Computed values

r2SCAN+D4 predicts that the (11-20) surface of GaAlP2 (R-3m) (9.6 Å film) has a valence band maximum below the vacuum level of 5.34 eV.

MS0 predicts that the neutral Pt vacancy (V(Pt)) (site 5 of 5) in Pt₁₂AgZn₃ (P4/mmm) (32 atoms per supercell) has an electronic density of states near the Fermi level (within about 0.4 eV) of 0.745 states/eV per atom.